## Cu2AuF6 in C2/c
r²SCAN+U results
mean Bader charge (Cu): 1.39 e
mean Bader charge (Au): 1.25 e
mean Bader charge (F): -0.67 e